Computed values

DFT-PBEsol gives In3TiAl2Sb6 (No. 25) (remark: without LO-TO splitting) a top optical phonon of 297 cm-1.